r2SCAN+rVV10 gives a surface Zn atom (bonded to 3 O, and to O of the adsorbate; level with the adsorbate-free surface's top heavy atom) beside reacted acetic acid (split into C2H3O2 (on Zn) and H (on O)) on wurtzite (B4) ZnO with a bare (10$\bar{1}$0) surface (areal coverage of 0.75 per square nanometer) (remark: other products may be lower) a Zn-O bond length (min) of 1.93 Å, a longest Zn–O bond of 2.07 Å and a r(Zn_surf–O_ads) of 1.93 Å.
r2SCAN+rVV10 predicts that a Zn atom (bonded to 5 O and Sn of the surface) of the adsorbed product of the step O-H* + O-ZnEt* → (O)2Zn* + C2H6 (earlier: ZnEt2 binds at O-H and loses Et as C2H6) on hydroxylated rutile-phase SnO$_{2}$(110) with 4.7 on-top OH and 4.7 bridging OH per square nanometre (areal coverage of 0.78 per square nanometer) (remark: the product may have lower forms) has a shortest Zn–O_surf bond distance of 2.02 Å, a maximum bond length r$_{max}$(Zn–O_surf) of 2.17 Å, a d(Zn–Sn_surf) of 2.73 Å and a vertical offset Δz from the highest non-H atom of the pre-adsorption surface of 0.0 Å.